Calculated properties

[r2SCAN] CaAlGa3O7 (P1): static relative permittivity = 9
[SevenNet-l3i5 (machine-learned potential)] Co2Ni4In2BC (I4/mmm): bulk elastic modulus = 148 GPa
[r2SCAN] WTiSi2 (P4mm): atomic volume = 14 Å³/atom
[PBEsol on HSE06 bands + spin-orbit coupling] Zn2GaPN4 (I-4): electron mobility averaged over all directions at 300 K = 450.5 cm²/Vs, electron mobility in the ab plane at 300 K = 462.7 cm²/Vs, mobility of electrons parallel to the c axis at T = 300 K = 426.2 cm²/Vs, directionally averaged hole mobility at 300 K = 51.35 cm²/Vs, μh in the basal plane at 300 K = 53.86 cm²/Vs, hole mobility μh along [001] at 300 K = 46.32 cm²/Vs